First-principles data

Within r2SCAN, rhombohedral CrZrV$_2$O$_6$ (space group No. 146) (temperature: 300) is found to have a τ$_{4ph}$⁻¹/τ$_{tot}$⁻¹ for heat-carrying modes (r2SCAN-BTE, T = 300 K) of 2.4 % and a phonon MFP at 50% of cumulative κ$_L$ at 300 K from the Boltzmann transport equation with r2SCAN of 97.0 nm.
Within r2SCAN+rVV10, orthorhombic Cs$_3$WSbTe$_3$ (space group No. 62) is found to have a formation energy of -0.65 eV/atom.
tetragonal Ba$_3$NiO$_4$ (space group No. 131) was studied in r2SCAN+U, where its net magnetic moment μ equals 0.00 μB/atom.
Within Boltzmann transport at a constant relaxation time (r2SCAN's bands fitted to HSE06's, with spin-orbit coupling), monoclinic Li$_3$Hf$_3$Ta$_2$Co$_5$Ge$_5$ (space group No. 5) (temperature: 600, bands: hse06, doping: 21) is found to have a CRTA Seebeck coefficient α at an n-type doping level of 10²¹ cm⁻³ and 600 K of -138 uV/K, an electron conductivity effective mass at n = 10²¹ cm⁻³ and 600 K of 2.08 m₀, a complexity factor N$_v$*K* for n-type doping of 10²¹ carriers/cm³ at 600 K of 1.5, a doping-optimized n-type power factor at 600 K for a 10 fs scattering time of 26.0 μW/(cm K²), a best-axis power factor S²σ at optimal electron doping at 600 K for a relaxation time of 10 fs of 39.5 μW/(cm K²) and an n-type PF_best/PF_worst at 600 K and the optimal doping for the best axis of 2.3.